monoclinic Nb2TiWO8 (Cm, monoclinic), +0.75% uniaxial strain parallel to [001] | PBE | computed band gap: 0.00 eV
tetragonal PbCaRu2O6 (I-42m, tetragonal) | r2SCAN | density of states within about 0.2 eV of the Fermi level: 0.319 states/eV per atom | spin polarisation near the Fermi level: -82.60 % | largest spin moment on one atom: 1.418 μB
WMo2Si6 (C222), -0.8% uniaxial strain along [010] | TPSS | energy relative to the unstrained cell: 1.162 meV/atom | uniaxial stress, positive in tension: -3.447 GPa
trigonal Pt2Al3 (P-3m1, trigonal) | PBE (remark: without LO-TO splitting) | highest zone-center phonon: 343 cm-1
rhombohedral AuInO2 (R-3m, rhombohedral) | LDA | elastic Debye temperature: 249.4 K
HfZr2TiO8 (Pm), +2.4% uniaxial strain along [100] | PBEsol | electron effective mass: 1.13 m_e
Cs2PbO3 (Cmcm) | HSE06@PBE | computed smallest direct gap: 3.003 eV
orthorhombic Co5NiSi3 (Amm2, orthorhombic) | MACE-MPA-0 (machine-learned potential) | shear modulus (Hill average): 70.89 GPa | Young's modulus (Hill average): 190.8 GPa | Poisson's ratio (Hill average): 0.346 | longitudinal speed of sound in a polycrystal: 6.445 km/s | transverse speed of sound in a polycrystal: 3.129 km/s | elastic Debye temperature: 468.6 K